According to DLPNO-CCSD(T)/CBS//B3LYP-D4 plus ωB97M-V/SMD solvation, Si-O bond breaking on silicon (modeled by the cluster SiH(SiH3)2-OH) by an aqueous HF etchant (3 extra explicit H2O, [etchant] = 1 M, associative pathway) (remark: this method missed its lab check; in ωB97M-V/SMD it lies below a neighboring minimum, so is no barrier from that side) has a Gibbs energy of the first transition state relative to the separated reactants (Si-F forms and 2 H transfers, 25 °C) of 73.2 kJ/mol and a Gibbs energy of the second transition state relative to the separated reactants (Si-O breaks and 2 H transfers, 25 °C) of 74.7 kJ/mol. At the RPBE on rescaled r2SCAN geometries level, a freestanding nanowire (growth direction [110], diameter 1.04 nm) of W (space group Im-3m, cubic) (24-atom repeat unit, axial transport at 300 K) (remark: not checked against measurements) shows a ballistic conductance (Fermi level shifted by -0.2 eV) of 8.50 G₀, a ballistic conductance (Fermi level shifted by -0.1 eV) of 8.49 G₀, a ballistic conductance (Fermi level shifted by +0.1 eV) of 7.17 G₀ and a ballistic conductance (Fermi level shifted by +0.2 eV) of 6.66 G₀. According to r2SCAN+rVV10, SF6 on amorphous Al2O3 bearing 7.2 nm⁻² F (non-dissociative adsorption, θ = 0.90 nm⁻²) (remark: one small patch, and a learned potential made the glass; the surface is metastable, as it has a lower form) has a shortest bond from adsorbate F to surface Al of 2.19 Å and a largest change in S-F bond length on adsorption of 0.079 Å. At the HSE06+D3(BJ)//r2SCAN+rVV10 level, a 4-atom Bi cluster on Si(111), with one H on each top Si atom (unreacted with the surface) (remark: the same calculation in r2SCAN+rVV10 missed its lab check; the flat form isn't level) shows an energy of the heaped or upright form less the flat-lying form of -1.50 eV. At the binary-encounter-Bethe (BEB) theory on Hartree-Fock orbitals with an ωB97M-V threshold level, gaseous SbOBr (name: bromooxoantimony) (remark: not checked against measurements) shows a peak total electron-impact ionization cross section of 9.24 Å² and an electron energy at the peak of the ionization cross section of 68 eV. According to HSE06 (partly with r2SCAN force constants) + T-matrix and Boltzmann transport, a substitutional Ce impurity in C (space group Fd-3m, cubic) (electrically neutral) (remark: the same calculation in r2SCAN missed its lab check; from a small supercell, whose images affect the defect strongly) has a lattice thermal conductivity at 300 K (1e17 defects/cm³) of 2590 W/(m K), a lattice thermal conductivity at 300 K (1e18 defects/cm³) of 2380 W/(m K), a lattice thermal conductivity at 300 K (1e19 defects/cm³) of 1500 W/(m K) and a lattice thermal conductivity at 300 K (1e20 defects/cm³) of 414 W/(m K). According to r2SCAN + transition-state theory, H interstitial in amorphous In-Ga-Zn-O (In:Ga:Zn = 10:1:1) (177-atom model no. 4) (remark: a learned potential made the glass; the activation energy is too high, to judge by measurements) has an activation energy of the defect's diffusivity (charge +1, 100 to 400 °C) of 1.34 eV and a log10 of the diffusivity's Arrhenius prefactor in cm²/s (charge +1, 100 to 400 °C) of -2.1. At the PBE0-D3(BJ)//ωB97X-D3(BJ) level, the gas-phase dissociative ionization e⁻ + Ta(NEtMe) → Ta + NEtMe⁺ (rearranged) + 2 e⁻ (remark: not checked against measurements; an atom's spin-orbit lowering may be too small) shows a thermochemical threshold energy at 0 K of 8.81 eV. At the DD-r2SCAN level, Sb at the N position in wurtzite GaN (μ_tot(q = +3) = 1 μB, μ_tot(q = +2) = 2 μB) (remark: the spin is unsure; such values missed their lab check) shows a relaxation energy (charge +3, from the geometry of charge +2) of 0.61 eV and a relaxation energy (charge +2, from the geometry of charge +3) of 2.05 eV. According to LAK + defect scattering theory, Al vacancy in Al2Ca (space group Fd-3m) (remark: not checked against measurements) has a residual resistivity in the dilute limit of 17.2 μΩ cm per at.%. According to LAK ΔSCF on r2SCAN geometries, a Zn atom (neighbours O at 1.92, 1.95 and 2.02 Å; H at 1.65 Å; nearest metal Zn at 2.99 Å; 1.65 Å from the defect) at an O vacancy holding one H (charge -1; as H on metal; the missing O was bonded to 1 In, 2 Ga and 1 Zn; nearest metals Ga at 1.7 Å, Ga at 1.7 Å, Zn at 1.9 Å, In at 2.6 Å and Ga at 3.2 Å) in amorphous oxide with a metal composition of In:Ga:Zn = 1:3:6 (remark: not checked against measurements; a learned potential made the glass; metals trap two of the electrons, and in HSE06 such forms are almost never as stable as charge +1; without the cell's charged background, about 0.2 eV higher per unit of positive charge) has a core-level Zn 2p binding-energy shift (relative to its element's mean in the defect-free film) of -0.05 eV. At the r²SCAN level, an O atom (neighbours Ga at 1.87 Å (which has 3 O), Ga at 1.88 Å (5 O), Zn at 2.26 Å (5 O), Zn at 2.37 Å (5 O); 2.94 Å from the defect) at an O vacancy holding one H (charge 0; as H on metal; the missing O was bonded to 1 In and 2 Ga; nearest metals Ga at 1.6 Å, Ga at 1.9 Å, In at 2.5 Å, Zn at 3.3 Å and In at 3.5 Å) in amorphous oxide with a metal composition of In:Ga:Zn = 1:3:2 (remark: not checked against measurements; a learned potential made the glass; it may ionize in a larger cell; this form is never the stable one in HSE06) shows an isotropic ¹⁷O hyperfine coupling of -75.4 MHz, a principal ¹⁷O hyperfine value (smallest in size) of -67.8 MHz, a principal ¹⁷O hyperfine value (middle in size) of -68.3 MHz and a principal ¹⁷O hyperfine value (largest in size) of -90.1 MHz. At the ωB97X-D3(BJ) level, gaseous AsCl (name: arsenic monochloride) shows a Hirshfeld charge on the As atom of 0.13 e, a Hirshfeld charge on the Cl atom of -0.13 e, a Hirshfeld spin population on the As atom of 1.78 and a Hirshfeld spin population on the Cl atom of 0.22. According to RPBE ΔSCF on r2SCAN+rVV10 geometries, a C atom (bonded to H and 2 C, and to Ti of the surface; one of 2 alike) of intact adsorbed benzaldehyde on bare (100) face of TiN (at a coverage of 0.86/nm²) (remark: its lab check passed, but had no case like this) has a core-level C 1s binding energy (from the Fermi level, calibrated to one measured line) of 284.10 eV. According to DD-r2SCAN, S on C's site in 4H-SiC (space group P63mc) (in its lowest form at each charge) (remark: not checked against measurements) has a transition level above valence band (+2/+1) of 2.62 eV, a pressure coefficient of the transition level's height above the valence band (+2/+1) of 4 meV/GPa and a pressure coefficient of the transition level's depth below the conduction band (+2/+1) of -1 meV/GPa. According to GGA-PBEsol, planar-constrained hexagonal h-AlN with 25% of the cations replaced by Mg and 8.33% by Mo (zero stress, one Al32Mg12Mo4N48 special quasirandom structure (SQS)) (remark: not checked against measurements; a structure wasn't relaxed in its final electronic state; a structure has almost no gap, so the k-mesh may be too coarse; sensitive to the k-mesh or electronic state) has an energy relative to the wurtzite phase of 68.1 meV per formula unit.